Calculated properties

tetragonal dicobalt boride (Co$_2$B) (I4/mcm), +0.8% isotropic strain within the (001) plane; hybrid DFT (HSE06); minimum optical phonon frequency ω$_{min}$ at the Γ point (imaginary modes negative): -605.6 cm⁻¹
orthorhombic Pd$_2$NiNb$_3$Ti$_6$ (Cmmm), [100]–[001] shear strain: +3.38%; PET-OMat-S (machine-learned potential); minimum optical phonon frequency ω$_{min}$ at the Γ point (imaginary modes negative): 64.47 cm⁻¹
Fe3Al2Sn (P-3m1); DFT (r2SCAN) (remark: doubtful); minimum optical phonon frequency ω$_{min}$ at the Γ point (imaginary modes negative): 21.30 cm⁻¹
KAg2SbSe4 (I-42m); hybrid DFT (HSE06); minimum optical phonon frequency ω$_{min}$ at the Γ point (imaginary modes negative): 18.79 cm⁻¹
rhombohedral Au$_2$NiSr (R3m); PET-OMat-S (machine-learned potential); minimum optical phonon frequency ω$_{min}$ at the Γ point (imaginary modes negative): 56.75 cm⁻¹
LiNbO3-type zinc tin trioxide (R3c), uniaxial [0001] strain of +2.25%, laterally clamped; DFT (PBEsol); minimum optical phonon frequency ω$_{min}$ at the Γ point (imaginary modes negative): 99.61 cm⁻¹
Ca2Mg3Pd2 (C2/m); PET-OMat-S (machine-learned potential); minimum optical phonon frequency ω$_{min}$ at the Γ point (imaginary modes negative): 70.95 cm⁻¹
CSe (Pnma), at 1.5 GPa; r2SCAN+D3(BJ) (remark: doubtful); minimum optical phonon frequency ω$_{min}$ at the Γ point (imaginary modes negative): -39.88 cm⁻¹